Calculated properties

Calculations on RbCoPuCl6 [P312, no. 149] with r²SCAN+U yield a quadrupole coupling size (Co) of 80.9 MHz, a highest NQR line (Co) of 17.3 MHz, a field gradient Vzz (Cl) of -6.03 ×10²¹ V/m², a field gradient's asymmetry (Cl) of 0.79, a quadrupole coupling size (Cl) of 11.9 MHz and a highest NQR line (Cl) of 6.54 MHz.
Calculations on double hexagonal close-packed Ce [P63/mmc] with r2SCAN meta-GGA yield a bulk modulus of 37 GPa. In the lab, Ce (γ, Fm-3m) shows a bulk modulus of 20.8 GPa.
With r2SCAN meta-GGA, we obtain for DyRhZn [Pnma] (remark: 4f levels left out) a calculated band gap of 0.0 eV.
Calculations on Mg3Pd2Ga4 [C2/m, no. 12] with r2SCAN meta-GGA yield a mean Bader basin volume (Mg) of 6.5 Å³, a mean Bader basin volume (Pd) of 25.1 Å³ and a mean Bader basin volume (Ga) of 20.6 Å³.
Calculations on Ca3YNi8 [R3m, no. 160] with r2SCAN meta-GGA yield a resistivity times mean free path along worst axis of 13.7 ×10⁻¹⁶ Ω m² and a spin polarisation of current of 8 %.
With r²SCAN+U, we obtain for BaMn3Fe3O11 [Cmcm] an elastic constant (C11) of 358 GPa, an elastic constant (C12) of 138 GPa, an elastic constant (C13) of 99.9 GPa, an elastic constant (C22) of 333 GPa, an elastic constant (C23) of 121 GPa and an elastic constant (C33) of 232 GPa.
With r2SCAN meta-GGA, we obtain for LiNpVO6 [P-1, no. 2] a volume of 14 Å³/atom.
Calculations on GdAuAl4Ge2 [R-3m, no. 166] with r2SCAN meta-GGA yield a mean Bader basin volume (Gd) of 18.9 Å³, a mean Bader basin volume (Au) of 39.3 Å³, a mean Bader basin volume (Al) of 8.2 Å³ and a mean Bader basin volume (Ge) of 34.2 Å³.